{"compound": "β-Si3N4(0001) with 6.0 OH and 6.0 NH per nm²", "system": "surface O atom (bonded to Si; accepting 3 H bonds from N; level with the adsorbate-free surface's top heavy atom) beside reacted Ta(NMe2)5 (turned into C10H31N5Ta (with H from the slab, with no bond to the surface)), coverage 0.67 per nm²", "method": "PBEsol ΔSCF on r2SCAN+rVV10 geometries", "remark": "its lab check passed, but had no case like this; the surface is metastable, as it has a lower form; other products may be lower", "BE(O 1s) relative to E_vac of the surface prior to adsorption (single-line experimental calibration) [eV]": 535.16}
{"compound": "NbN", "space_group": "P-6m2", "system": "Hf migration by the vacancy mechanism, on Nb's site, paired with a vacancy of Nb", "method": "optB86b-vdW on r2SCAN geometries", "remark": "the same calculation in r2SCAN missed its lab check", "activation energy of diffusion at a fixed vacancy concentration [eV]": 2.77}
{"compound": "a-In-Zn-O (cation ratio In:Zn = 1:3)", "system": "In atom (neighbours O at 2.13, 2.15, 2.17, 2.19, 2.20 and 2.27 Å; nearest metal Zn at 3.03 Å), defect-free, quenched sample 6", "method": "DFT (r2SCAN)", "remark": "not checked against measurements; a learned potential made the glass", "initial-state In 1s core-level binding energy shift relative to the In average in the defect-free film [eV]": -0.29}
{"compound": "HfZrO4", "space_group": "Pc", "system": "Y on Hf's site next to interstitial H, polar orthorhombic phase, Hf and Zr in alternate (001) planes, charge +1, spin 1/2, about C1 symmetry, nucleus: Zr with 7 O at 2.09 to 2.27 Å, 2.11 Å from the atom with the most spin", "method": "hybrid DFT (HSE06)", "⁹¹Zr quadrupole coupling constant CQ [MHz]": -19.7, "quadrupole asymmetry parameter": 0.53, "N↑ − N↓ in the atom's Voronoi cell [electrons]": -0.010, "PAW-sphere s spin population of the atom [electrons]": -0.002, "local p-channel spin population (PAW-sphere projection) [electrons]": -0.001, "d-orbital spin population in the atom's PAW sphere [electrons]": -0.008}